{"compound": "IrPd3(10-10) slab", "space_group": "P-3m1", "system": "slab thickness = 7.0 Å", "method": "DFT-LDA", "WF [eV]": 5.64}